Simulation summary

Q: What does DFT-r2SCAN give for the SrSn$_{2}$(10$\bar{1}$1) surface [No. 164]?
A: The workfunction is 3.66 eV.

Task: estimate the DFT-r2SCAN result for Ca$_{2}$PdTe [No. 63].
Answer: formation energy -1.19 eV/atom

Task: estimate the r2SCAN+U result for Mg$_{4}$V$_{3}$O$_{7}$ [No. 148].
Answer: maximum local magnetic moment 2.19 μB, magnetization 0.00 T and energetic preference for ferromagnetism over the lowest-lying alternative ordering -232 meV per magnetic atom

Q: What does DFT-r2SCAN give for NiBeSi [P-62m]?
A: The V/N is 10.3 Å³ per atom.

Q: What does DFT-HSE06 give for Mg$_{2}$Fe$_{2}$Tc$_{2}$O$_{9}$ [No. 165]?
A: The calculated lowest direct bandgap is 2.70 eV.

Q: What does DFT-r2SCAN give for the Nb$_{6}$Mn$_{6}$ZnGaSi$_{4}$(11$\bar{2}$2) surface [No. 189]?
A: The surface formation energy is 2.04 J/m2.

Task: estimate the DFT-r2SCAN result for NiAlGe$_{2}$ [No. 65].
Answer: V/N 17.5 Å³ per atom

Task: estimate the DFT-HSE06 result for MgThN$_{2}$ [No. 166].
Answer: calculated lowest direct bandgap 3.19 eV

Q: What does DFT-r2SCAN give for Nb$_{3}$V$_{2}$Ge [No. 5]?
A: The formation energy is -0.26 eV/atom.

Q: What does DFT-r2SCAN give for NaCaFe2Te4 [P2/m]?
A: The modulus of rigidity (G) is 22 GPa and the elastic modulus is 57 GPa.

Q: What does DFT-r2SCAN give for BaV3Rh5 [C2/m]?
A: The formation energy is -0.34 eV/atom.

Task: estimate the DFT-r2SCAN result for Zr$_{3}$NS$_{4}$O$_{17}$F$_{5}$ [No. 1].
Answer: V/N 14.6 Å³ per atom

Q: What does DFT-r2SCAN give for Ag$_{2}$Zn$_{3}$O$_{4}$ [No. 164]?
A: The formation energy is -1.00 eV/atom.

Task: estimate the DFT-r2SCAN result for FeRuRhSn [No. 216].
Answer: V/N 14.9 Å³ per atom

Task: estimate the DFT-r2SCAN result for Co$_{3}$Rh$_{5}$ [No. 187] (NSP calculation).
Answer: density ρ 11.48 g cm⁻³, cohesion energy 4.89 eV/atom and N(E$_{F}$) 2.034 per eV per atom

Task: estimate the DFT-r2SCAN result for Mg$_{2}$Sb$_{2}$O$_{7}$ [No. 2].
Answer: K$_{0}$ 148 GPa